First-principles data

formula  space group  case  functional  result
LiGe  Cmcm  -  DFT (PBEsol)  B_0 41 GPa
CsLuSeO3I2  P21/m  -  hybrid DFT (HSE06)  magnetization M 0.00 μ_B/atom
aluminum tungsten nitride (Al2WN4)  R-3  -  hybrid DFT (HSE06)  theoretical bandgap 3.83 eV
Co2Al9 intermetallic  P21/c  (011)-oriented surface, spin-restricted  DFT (r2SCAN)  surface energy σ 1.52 J/m^2
calcium platinum oxide (Ca2Pt3O8)  R-3m  temperature: 300  Boltzmann equation in PET-MAD, on a structure that the potential relaxed and DFT didn't  mean phonon thermal conductivity κ_ph at 300 K from the Peierls-Boltzmann equation with a learned interatomic potential 21.54 W/m-K; MLIP-BTE lattice thermal conductivity κ_L in the best-conducting direction at 300 K 25.69 W/m-K; κ_L along the lowest-κ direction at 300 K (MLIP, BTE) 13.25 W/m-K; MLIP-based Boltzmann-transport lattice thermal conductivity anisotropy (highest/lowest direction) at 300 K 1.94; isotopically pure mean κ_L at 300 K (MLIP, BTE) 21.75 W/m-K; MLIP-BTE average phonon linewidth normalized by frequency at 300 K 0.76 %
KSr2Hg2V3O12  I41/acd  -  DFT (r2SCAN)  B_0 83 GPa
Ga4As3N  P-43m  -  DFT (r2SCAN)  B_0 88 GPa
Sc3H2S2  R-3m  -  DFT (r2SCAN)  E_f -1.53 eV/atom
LiMg2SbP  Immm  (101) surface  r2SCAN+rVV10  valence band maximum below the vacuum level 3.91 eV
Cu5AgBe3Al intermetallic  P4mm  spin-orbit: if heavy  linear response in r2SCAN  electron-phonon mass enhancement parameter λ 0.27
Ta6CoZnCu8O24  R-3  -  Boltzmann equation in r2SCAN+U  relative contribution of phonon coherences to the lattice thermal conductivity at 300 K (BTE, r2SCAN+U) 40.20 %; r2SCAN+U average phonon linewidth-to-frequency ratio at 300 K 3.9 %
AuSiAs  R3m  -  DFT (r2SCAN)  B_0 73 GPa
double perovskite strontium magnesium molybdate  I4/m  -  Meep, on r2SCAN+U with the gap of HSE06  ER of the wire-grid polarizer (WGP) at 248 nm 30.1 dB; wire-grid transmittance T at λ = 248 nm 45 %
Nb2MoSe  P4/nmm  -  isotropic Eliashberg theory in PBEsol  isotropic Eliashberg T_c 6.9 K
YC7  C2/m  -  DFT (r2SCAN)  B_0 138 GPa
BaSr7Ga4Nb4O24  P-43m  -  PBE0  V/N 12.3 Å³ per atom
Rb2Te2  P63/mmc  -  r2SCAN+rVV10  V/N 45.2 Å³ per atom
zinc indium hafnium nitride (ZnIn2HfN4)  Pmn21  -  r2SCAN+rVV10  E_f -0.63 eV/atom
magnesium indium telluride (MgIn2Te4)  R-3m  -  an independent-particle absorption spectrum (r2SCAN, shifted to HSE06+D3's gap)  theoretical offset of the absorption edge above E_g 0.44 eV
vanadium nickel boride (V4NiB4)  Immm  (101)-oriented surface, spin-restricted  DFT (PBEsol)  surface energy σ 3.45 J/m^2
Y3ONS2  R3m  -  hybrid DFT (HSE06)  E_f -2.52 eV/atom
ordered Hg0.5Cd0.5I2  I-4  wavelength: 1550  at 1550 nm, r2SCAN carried to HSE06's gap by Miller's rule  largest effective nonlinear optical coefficient d_eff under phase matching at 1550 nm 0.00 pm/V; NLO FOM d²/n³ (phase-matched, 1550 nm) 0.00 pm²/V²; powder d_eff (λ = 1550 nm) 16.38 pm/V; largest nonlinear optical coefficient d at 1550 nm with all waves polarised in the same direction 22.37 pm/V
barium magnesium zinc sulfide (BaMgZnS3)  Pmn21  -  r2SCAN, of the electrons alone, at long wavelengths  birefringence Δn 0.077; refractive index 2.139
Ba4ZrSb4  P-1  -  DFT (r2SCAN)  B_0 27 GPa
Ni3As2Se  P63/mmc  -  DFT (r2SCAN)  V/N 14.5 Å³ per atom
InCdBeAgPo4  I-4  -  DFT (r2SCAN)  shear modulus μ 14 GPa; Young's modulus E 38 GPa
YTc2 intermetallic  Fd-3m  spin-restricted  DFT (r2SCAN)  E_f -0.14 eV/atom
lanthanum technetium oxide (LaTcO5)  P4/nmm  -  DFT (r2SCAN)  B_0 18 GPa
Mo2VCa2Rb3O12  C2/c  -  DFT (r2SCAN)  r2SCAN high-frequency relative permittivity 2.78
MoBO3  R-3c  temperature: 300, grain: 20  r2SCAN+U  four-phonon scattering fraction for heat-carrying modes at 300 K from the Boltzmann transport equation with r2SCAN+U 3.3 %; phonon mean free path at 50% cumulative lattice thermal conductivity at 300 K (BTE, r2SCAN+U) 94.7 nm
lanthanum thulium scandium oxide (LaTmSc2O6)  Pmc21  -  DFT (r2SCAN)  E_f -3.85 eV/atom
Ca3Tm12H4O12F14  P-3m1  -  DFT (r2SCAN)  shear modulus μ 61 GPa; Young's modulus E 155 GPa